Simulation summary

Calculations on Pb2SnZrO6 (Fm-3m) with DFT (PBE) yield a mean atomic volume of 14.3 Å^3/atom.